Calculations on La2Fe2CoPtB4 (C222) with LDA yield an energy of mixing from LaFeCoB2 and LaFePtB2 in the I-4m2 structure of -5.987 meV/atom.